DFT results

When rhombohedral Ag2Ba3Pt7 (R-3m, No. 166) is calculated with r2SCAN, the shear modulus is 42.0 GPa, the elastic modulus (E) is 113 GPa, the Poisson's ratio is 0.34, the D_calc is 13.3 g/cm³, the bulk modulus under hydrostatic loading is 118 GPa and the universal anisotropic index is 0.15. We ran r2SCAN on cubic Cr3NNb3 (Fd-3m, No. 227) and found that its net magnetization is 0.1 μB/atom. We ran r2SCAN on tetragonal Pd2Pt9Ti (P4/mmm, No. 123) and found that its ρλ product along the least favorable axis is 13.3 ×10⁻¹⁶ Ω m². When SrCaTc2O8 (I-4) is calculated with r2SCAN, the formation energy relative to the convex hull is 8 meV per atom, the E_coh is 5.52 eV/atom and the D_calc is 4.53 g/cm³. When rhombohedral AsAuBi2 (R-3m, No. 166) is calculated with r²SCAN+rVV10, the absolute value of the nuclear quadrupole coupling constant of arsenic is 4.10 MHz and the position of the highest-frequency peak in the arsenic NQR spectrum is 2.05 MHz. When triclinic C10H8N2Se (P-1, No. 2) is calculated with r²SCAN+rVV10, the formation energy per atom is 0.1 eV/atom. When SrCa5Cd4 (P4/mmm) is calculated with r2SCAN, the ρλ product along the least favorable axis is 17.7 ×10⁻¹⁶ Ω m². When orthorhombic NaCmSiO4 (Pnma, No. 62) is calculated with r2SCAN, the formation energy per atom is -3.1 eV/atom. When monoclinic BaMg3Zn (P21/m, No. 11) is calculated with r2SCAN, the average net Bader charge per Ba atom is 1.04 e, the average net Bader charge per Mg atom is 0.44 e and the average net Bader charge per Zn atom is -2.37 e. We ran r²SCAN shifted to the HSE06 gap on Ba2(TeO2)(TeO3) (Pm) and found that its nc(589 nm) is 2.01, its refractive index n at 589 nm for polarisation normal to (100) is 2.11 and its refractive index for 589 nm light polarised parallel to the b-axis is 2.13. When monoclinic O6ReScSr2 (P21/c, No. 14) is calculated with HSE06, the calculated direct gap Eg^dir is 1.34 eV. When tetragonal Ga4Ir3RuY2 (P-4m2, No. 115) is calculated with r2SCAN, the atomic volume is 18 Å³/atom.